Simulation summary

the gas-phase dissociative ionization e⁻ + SeF → Se⁺ + F + 2 e⁻ was studied in r2SCAN-D4//ωB97X-D3(BJ) (remark: not checked against measurements), where its 0 K thermochemical threshold energy equals 13.27 eV.

Within r2SCAN-D4//ωB97X-D3(BJ), the gas-phase ion-pair formation e⁻ + CH2ClBr → CH2Br⁺ + Cl⁻ + e⁻ (remark: not checked against measurements) is found to have a 0 K thermochemical threshold energy of 8.44 eV.

O atom elimination from IrO2(OH)2 upon gas-phase electron capture to leave the IrO(OH)2⁻ anion was studied in PBE0-D3(BJ)//ωB97X-D3(BJ) (remark: not checked against measurements; a ground state's spin is unsure), where its 0 K thermochemical threshold energy equals 1.53 eV.

Within ωB97M-V//ωB97X-D3(BJ), O atom elimination from TeO(OH)2 upon gas-phase electron capture to leave the Te(OH)2⁻ anion (remark: not checked against measurements) is found to have a 0 K thermochemical threshold energy of 3.04 eV.

the process MnOF(g) + e⁻ → MnO(g) + F⁺(g) + 2e⁻ was studied in r2SCAN-D4//ωB97X-D3(BJ) (remark: not checked against measurements), where its 0 K thermochemical threshold energy equals 22.15 eV.

Within B2GP-PLYP-D3(BJ)//ωB97X-D3(BJ), NiBr⁺ formation from gas-phase NiClBr (e⁻ + NiClBr → NiBr⁺ + Cl + 2e⁻) (remark: not checked against measurements; a ground state's spin is unsure) is found to have a 0 K thermochemical threshold energy of 12.73 eV.

the gas-phase ion-pair formation e⁻ + Mo(NtBu)2Cl2 → Mo(NtBu)Cl2⁻ + NtBu⁺ (rearranged) + e⁻ was studied in PBE0-D3(BJ)//ωB97X-D3(BJ) (remark: not checked against measurements; a ground state's spin is unsure), where its 0 K thermochemical threshold energy equals 8.85 eV.

the gas-phase dissociative ionization e⁻ + GaH3(NMe3) → GaH3⁺ (as loosely held pieces) + NMe3 + 2 e⁻ was studied in CCSD(T)//ωB97X-D3(BJ) (remark: not checked against measurements), where its 0 K thermochemical threshold energy equals 11.44 eV.

the dipolar dissociation (DD) channel e⁻ + SnFBr → F⁻ + [SnBr]⁺ + e⁻ (gas phase) was studied in PBE0-D3(BJ)//ωB97X-D3(BJ) (remark: not checked against measurements), where its 0 K thermochemical threshold energy equals 8.80 eV.

dissociative electron capture by gaseous CoO(OH) to give Co(OH) + O⁻ was studied in ωB97M-V//ωB97X-D3(BJ) (remark: not checked against measurements; unsure, as CCSD(T) disagrees; spin-contaminated), where its 0 K thermochemical threshold energy equals 2.64 eV.

the reaction NbO(NH2)2(g) + e⁻ → NbO(NH2)⁻(g) + NH2(g) was studied in PBE0-D3(BJ)//ωB97X-D3(BJ) (remark: not checked against measurements; a ground state's spin is unsure), where its 0 K thermochemical threshold energy equals 3.42 eV.

PF3⁺ formation from gas-phase PF4 (e⁻ + PF4 → PF3⁺ + F + 2e⁻) was studied in ωB97M-V//ωB97X-D3(BJ) (remark: not checked against measurements), where its 0 K thermochemical threshold energy equals 13.70 eV.

Within CCSD(T)//ωB97X-D3(BJ), the gas-phase reaction of Cr(OH) with a free electron to produce Cr and the OH⁻ anion (remark: not checked against measurements) is found to have a 0 K thermochemical threshold energy of 1.98 eV.

Within B2GP-PLYP-D3(BJ)//ωB97X-D3(BJ), the gas-phase dissociative ionization e⁻ + SiCl2Br → SiCl2⁺ + Br + 2 e⁻ (remark: not checked against measurements) is found to have a 0 K thermochemical threshold energy of 11.67 eV.

the gas-phase dissociative electron attachment e⁻ + InCl2(SMe) → InCl2 + SMe⁻ was studied in r2SCAN-D4//ωB97X-D3(BJ) (remark: not checked against measurements), where its 0 K thermochemical threshold energy equals 0.95 eV.

the gas-phase dissociative ionization e⁻ + MoCl3(OMe) → MoCl3 + OCH3⁺ (rearranged) + 2 e⁻ was studied in CCSD(T)//ωB97X-D3(BJ) (remark: not checked against measurements), where its 0 K thermochemical threshold energy equals 10.49 eV.